First-principles data

Crystal & Space group & Theory & Density [g/cm³] & Cohesive energy [eV/atom] & States at Fermi level [per eV per atom] \\
\hline
hexagonal LiGaSi & P$\bar{6}$m2 & r²SCAN & 3.60 & 3.27 & 0.032 \\